With PET-MAD-S 1.6 (machine-learned potential), we obtain for GaAl2P2As (I-4m2) a formation energy from the elements of -0.6 eV/atom. With r2SCAN meta-GGA, we obtain for ScSi2TaO8 (I-4m2) a formation energy from the elements of -3.2 eV/atom. Calculations on TaV2Ge6 (C222) with vdW-DF3-opt1 yield a formation energy from the elements of -0.2 eV/atom. With r2SCAN meta-GGA, we obtain for RbLiMgO2 (C2/m) a formation energy from the elements of -2.1 eV/atom. With r2SCAN+rVV10, we obtain for V4CoAg (P4/mmm) a formation energy from the elements of 0.1 eV/atom. Calculations on Hf3MnP4 (P3m1) with r2SCAN+rVV10 yield a formation energy from the elements of -1.1 eV/atom. With vdW-DF3-opt2, we obtain for PtLiAgSb (F-43m) a formation energy from the elements of -0.3 eV/atom. With PET-OMat-S (machine-learned potential), we obtain for YMoGe (P4/nmm) a formation energy from the elements of -0.5 eV/atom. Experiment gives TiAl3 (I4/mmm) a formation enthalpy of -34 kcal/mol. With DFT-LDA, we obtain for TiAl3 (P63/mmc) a formation energy from the elements of -0.3 eV/atom. With r2SCAN+D3(BJ), we obtain for SrLa2Se4 (Fd-3m) (remark: doubtful: it includes the strain energy of another functional's geometry) a formation energy from the elements of -2.3 eV/atom. With PET-OMat-S (machine-learned potential), we obtain for YCu3B2 (P6/mmm) a formation energy from the elements of 0.0 eV/atom. With DFT (PBEsol), we obtain for RhAu2Zn3 (P4/mmm) a formation energy from the elements of -0.3 eV/atom. Calculations on Ta3TiC2 (P-3m1) with optB88-vdW (remark: doubtful: it includes the strain energy of another functional's geometry) yield a formation energy from the elements of -0.7 eV/atom. Calculations on ZnAc2O4 (I4/mmm) with DFT (PBEsol) yield a formation energy from the elements of -2.8 eV/atom. With N12, we obtain for Pd9Ag2Au (P-3m1) a formation energy from the elements of 0.0 eV/atom. Calculations on MgPb2I6 (C2/m) with MS0 (remark: doubtful: it includes the strain energy of another functional's geometry) yield a formation energy from the elements of -0.9 eV/atom. Calculations on Pb5Si3 (Cm) with HSE06 hybrid DFT yield a formation energy from the elements of 0.4 eV/atom. Calculations on AgCd2GaSe4 (I-42m) with vdW-DF-cx (remark: doubtful: it includes the strain energy of another functional's geometry) yield a formation energy from the elements of -0.5 eV/atom. With TM, we obtain for Pb5SnS5Te (P3m1) a formation energy from the elements of -0.5 eV/atom. Calculations on TaNbCo4Al6 (I4/mmm) with MACE-MPA-0 (machine-learned potential) yield a formation energy from the elements of -0.5 eV/atom. With optB88-vdW, we obtain for K3RbCl4 (Cmmm) a formation energy from the elements of -2.5 eV/atom. With rVV10, we obtain for iron thiogallate (FeGa2S4) (P-3m1) a formation energy from the elements of -0.7 eV/atom. With DFT-LDA, we obtain for InPO4 (F-43m) a formation energy from the elements of -2.2 eV/atom. With DFT (PBEsol), we obtain for LiGeP (P3m1) a formation energy from the elements of -0.3 eV/atom.